LaIr2Sn2 (space group I4/mmm); r²SCAN; optical reflectivity R at 450 nm 47 %; optical reflectivity R at 550 nm 47 %; optical reflectivity R at 633 nm 43 %; optical reflectivity R at 650 nm 42 %
Sr2Rh2As (space group C2/c); r²SCAN; optical reflectivity R at 450 nm 43 %; optical reflectivity R at 550 nm 50 %; optical reflectivity R at 633 nm 54 %; optical reflectivity R at 650 nm 54 %
Mg5Pd2Pt (space group Pbam); r²SCAN; optical reflectivity R at 450 nm 59 %; optical reflectivity R at 550 nm 68 %; optical reflectivity R at 633 nm 73 %; optical reflectivity R at 650 nm 75 %
Ca2PtZn (space group Amm2); r²SCAN; optical reflectivity R at 450 nm 48 %; optical reflectivity R at 550 nm 51 %; optical reflectivity R at 633 nm 49 %; optical reflectivity R at 650 nm 50 %
ThB4 (space group P4/mbm); r²SCAN; optical reflectivity R at 450 nm 36 %; optical reflectivity R at 550 nm 44 %; optical reflectivity R at 633 nm 50 %; optical reflectivity R at 650 nm 50 %
NiPtGe2 (space group P2_1/m); r²SCAN; optical reflectivity R at 450 nm 50 %; optical reflectivity R at 550 nm 51 %; optical reflectivity R at 633 nm 51 %; optical reflectivity R at 650 nm 51 %
Fe6Ga (space group R-3m); r²SCAN; optical reflectivity R at 450 nm 49 %; optical reflectivity R at 550 nm 53 %; optical reflectivity R at 633 nm 56 %; optical reflectivity R at 650 nm 56 %
ZrZn5 (space group P6/mmm); r²SCAN; optical reflectivity R at 450 nm 43 %; optical reflectivity R at 550 nm 52 %; optical reflectivity R at 633 nm 54 %; optical reflectivity R at 650 nm 53 %
NiIr3 (space group P-6m2); r²SCAN; optical reflectivity R at 450 nm 67 %; optical reflectivity R at 550 nm 68 %; optical reflectivity R at 633 nm 69 %; optical reflectivity R at 650 nm 70 %
Ni5Ga (space group Cmmm); r²SCAN; optical reflectivity R at 450 nm 61 %; optical reflectivity R at 550 nm 65 %; optical reflectivity R at 633 nm 67 %; optical reflectivity R at 650 nm 67 %
Y3Mg3PdGe2 (space group P-62m); r²SCAN; optical reflectivity R at 450 nm 52 %; optical reflectivity R at 550 nm 48 %; optical reflectivity R at 633 nm 49 %; optical reflectivity R at 650 nm 49 %
La3Mg4Pt4 (space group Immm); r²SCAN; optical reflectivity R at 450 nm 45 %; optical reflectivity R at 550 nm 51 %; optical reflectivity R at 633 nm 60 %; optical reflectivity R at 650 nm 61 %
BaSr2LaIn4 (space group R-3m); r²SCAN; optical reflectivity R at 450 nm 60 %; optical reflectivity R at 550 nm 65 %; optical reflectivity R at 633 nm 64 %; optical reflectivity R at 650 nm 63 %
Ba3Pt4Zn7 (space group C2/m); r²SCAN; optical reflectivity R at 450 nm 46 %; optical reflectivity R at 550 nm 55 %; optical reflectivity R at 633 nm 54 %; optical reflectivity R at 650 nm 54 %
YAuGe (space group P6_3mc); r²SCAN; optical reflectivity R at 450 nm 57 %; optical reflectivity R at 550 nm 64 %; optical reflectivity R at 633 nm 61 %; optical reflectivity R at 650 nm 60 %
Y5Au4Ga (space group P4/mmm); r²SCAN; optical reflectivity R at 450 nm 40 %; optical reflectivity R at 550 nm 49 %; optical reflectivity R at 633 nm 53 %; optical reflectivity R at 650 nm 54 %